DFT results

Pd2TiIn (Fm-3m) by r2SCAN+rVV10 => incompressibility 165 GPa
famatinite Cu₃SbS₄ by r2SCAN0 => net magnetization 0.00 μB/atom
tetragonal LiCuGa₂Se₄ (I-4, no. 82) by r2SCAN => volume 22.4 Å³/atom
rhombohedral Pb₇BeSn₂₄Te₃₂ (R3m, no. 160) by r2SCAN => calculated energy band gap 0.44 eV
trigonal SnSb₄Se₇ (P-3m1, no. 164), (10-14)-oriented surface by r2SCAN+rVV10 => surface formation energy 0.34 J m-2
Bi2AsS2 (C2/m), (20-1) surface, against: CdTe by r2SCAN+rVV10 => IE (semilocal DFT) 4.19 eV, χ (semilocal DFT) 3.79 eV
ZrFeIr (Imma), (211) surface by r2SCAN => work function 4.06 eV
rhombohedral Ti₂Ru₃Sn₂ (R3m, no. 160) by r2SCAN => volume 17.0 Å³/atom
Hf4Al3C6 (P63/mmc) by r2SCAN => volume 12.0 Å³/atom
PtGe64 (R-3m) by r2SCAN+rVV10 => incompressibility 73 GPa
NaMgF3 (Pnma), (101) surface by r2SCAN+rVV10 => surface formation energy 0.79 J m-2
tetragonal NdScSb (I4/mmm, no. 139) by r2SCAN+rVV10 (remark: 4f moments left out) => net magnetization 0.00 μB/atom
monoclinic InTeSe (C2/m, no. 12) by r2SCAN+rVV10 => E_f -0.41 eV atom⁻¹
monoclinic TiTaMo (C2/m, no. 12), (20-1)-oriented surface by r2SCAN => DFT-r2SCAN adsorption energy of atomic hydrogen -1.05 eV, DFT-r2SCAN adsorption energy of atomic nitrogen -3.19 eV, E_ads(H) − E_ads(N) (r2SCAN) 2.142 eV
orthorhombic HoNiGe₃ (Cmmm, no. 65), (131)-oriented surface by RPBE => RPBE-calculated hydrogen adsorption energy ΔE_H* -0.04 eV
orthorhombic Ba₃In₂Sn₃ (Cmcm, no. 63) by PBEsol => D_calc 6.06 g/cm³, energy above the convex hull of competing phases 15 meV atom⁻¹, density of states at the Fermi energy 0.27 per eV per atom